First-principles data

r²SCAN predicts that an O atom (bonded to 1 In, 1 Ga and 1 Zn; 3.54 Å from the defect) at an O vacancy (charge 0; the missing O was bonded to 2 In and 1 Ga; nearest metals In at 1.9 Å, In at 1.9 Å, Ga at 3.0 Å, In at 3.1 Å and Ga at 3.5 Å) in glassy InGaZnO4 (remark: not checked against measurements; a learned potential made the glass; with the core hole its sign may differ) has an initial-state contribution to the O 1s binding energy shift from the average over O atoms in the defect-free film of -0.10 eV and an initial-state contribution to the O 1s binding energy shift, referenced to the same atom with no defect present of 0.14 eV.